Ga5Co2Zr [I4/mmm] by DFT (r2SCAN) → Bader volume averaged over Zr sites 14.8 Å3, Bader volume averaged over Co sites 12.3 Å3, Bader volume averaged over Ga sites 15.2 Å3
Pd3NiO6 [Cmmm] by r²SCAN+U → ∂E_g/∂p 1.2 meV/GPa, computed band gap volume deformation potential -0.25 eV, computed dE_g^dir/d ln V -0.18 eV, normalized volume derivative of the magnetic moment, (V/M)(dM/dV) 0.02, bulk modulus 203 GPa
SrZnGe [P63/mmc] by DFT (r2SCAN) → optical absorption per unit volume of a small spherical particle in water between 400 and 700 nm 16 μm²/μm³, optical absorption per unit volume of a small spherical particle in water between 700 and 1350 nm 2.4 μm²/μm³
Pd8La [I4/mmm] by DFT (r2SCAN) → atomic volume 16.5 Å3/atom
GaCu3La2 [Imm2] by DFT (r2SCAN) → atomic volume 21.7 Å3/atom
Ca2AgAu [Amm2] by DFT (r2SCAN) → density of states at the Fermi energy 0.63 per eV per atom
RhInLa2O6 [P2_1/c] by hybrid DFT (HSE06) → computed energy band gap 3.09 eV
Ta2Co2Pd [P4/mbm] by DFT (r2SCAN) → mean Bader charge on tantalum atoms 1.29 e, mean Bader charge on cobalt atoms -0.93 e, mean Bader charge on palladium atoms -0.72 e
Rh2Ca2Sb [C2/c] by DFT (r2SCAN) → interband part of Im ε(ω) at a photon energy of 3 eV 9.5, interband part of Im ε(ω) at a photon energy of 5 eV 5.6
In5Zn3Sr2 [P-4m2] by DFT (r2SCAN) → reflectance at a wavelength of 450 nm 67 %, reflectance at a wavelength of 550 nm 61 %, reflectance at a wavelength of 633 nm 64 %, reflectance at a wavelength of 650 nm 64 %
2-manganese tetraphosphide by DFT (r2SCAN) → ratio of bulk modulus to shear modulus 1.12, longitudinal wave velocity 8.74 km/s, shear wave velocity 5.58 km/s, average sound speed v_avg 6.13 km/s, characteristic Debye temperature Θ 749 K, minimum lattice thermal conductivity κ_min 1.9 W/m·K
LaInTeO6 [P-31c] by DFT (r2SCAN) → Bader volume averaged over La sites 19.5 Å3, Bader volume averaged over In sites 11.8 Å3, Bader volume averaged over Te sites 8.5 Å3, Bader volume averaged over O sites 15.0 Å3